According to r²SCAN+rVV10, the rock-salt polymorph of MgO ((111) film at 0% biaxial strain, space group Fm-3m, pseudocubic axes a ≤ b ≤ c) (remark: this method missed its lab check; r2SCAN+rVV10 missed a lab check of how strain shifts anatase's soft mode) has a soft-mode fraction of the ionic dielectric constant along a of 1, a Δε_soft/ε_ion along b of 1 and a fractional soft-mode contribution to ε_ion along c of 1.
At the LDA level, perovskite KNbO3 ((001) film at 0% biaxial strain, space group R3m, pseudocubic axes a ≤ b) (remark: the same calculation in r2SCAN+rVV10 missed its lab check; the cell is polar, so this may be a frozen ferroelectric's response; r2SCAN+rVV10 missed a lab check of how strain shifts anatase's soft mode) shows a soft-mode fraction of the ionic dielectric constant along a of 0.75 and a Δε_soft/ε_ion along b of 0.75.